[DFT-PBE] InGaAlAs3(010) (Imm2), d_slab = 6.2 Å: EA = 4.68 eV
[DFT-PBE] osbornite (titanium nitride), (001) surface plane, d_slab = 8.5 Å: DOS near E_F (about ±0.2 eV) = 0.535 states/eV per atom
[DFT-PBEsol] zincblende aluminum antimonide(110), d_slab = 8.7 Å: specific surface energy = 0.63 J/m^2
[PET-OMat-S (machine-learned potential)] ordered Sc0.5Al0.5N(11-20) (R-3m), d_slab = 7.6 Å: specific surface energy = 2.54 J/m^2
[DFT-PBEsol] ordered Zn0.5Cd0.5CO3 (R-3): static k value = 9.8
[DFT-PBEsol] SnSi2Ge3(11-20) (P3m1), 8.1 Å slab, dangling bonds saturated with H: E_surf with the bulk solid and H2 molecules as reference states = 0.231 J/m^2
[PET-OMat-S+D3(BJ) (machine-learned potential)] BiSb3TeSe5, 2D sheet: mixing energy relative to isostructural BiSb3Te6 and BiSb3Se6 sheets = 19.68 meV atom⁻¹
[HSE06@PBE] ordered In0.25Ga0.75P (P3m1): calculated energy band gap = 1.55 eV
[PBE+D3(BJ)] Sb2STe2 (R3m), 2D sheet, 3-layer-thick film: cleavage energy E_cl = 0.59 J/m^2
[DFT-PBE] Mn2P (dimanganese phosphide) (P-62m), B substituting for P (site 1 of 2), x_B = 16.7%: DOS near E_F (about ±0.4 eV) = 0.808 states/eV per atom, spin polarisation in the vicinity of the Fermi level = 25.00 %, total magnetic moment per cell = 18.85 Bohr magnetons, largest single-site spin moment (m_max) = 2.444 Bohr magnetons
[DFT-PBE] PtPdSe4(010) (P2_1/c), d_slab = 5.9 Å (remark: doubtful: it includes the strain energy of another functional's geometry): specific surface energy = 0.37 J/m^2
[DFT (LDA)] ordered ScTa0.5Nb0.5O4 (Cm) (remark: doubtful: it includes the strain energy of another functional's geometry): formation energy per atom = -3.37 eV per atom
[PBE+D3(BJ)] SnZnSe2 (R3m), 2D sheet, 2-layer-thick film (remark: doubtful): EA = 5.65 eV
[DFT (LDA)] InGaAlN3(001) (P2_1), d_slab = 4.9 Å: calculated energy band gap = 1.29 eV
[DFT-r2SCAN] W2MoTeS3Se2, 2D sheet: effective mass of electrons = 0.44 m_e
[PET-OMAD-S (machine-learned potential)] Ti2Nb2CN3 (I4/mmm): formation energy per atom = -1.39 eV per atom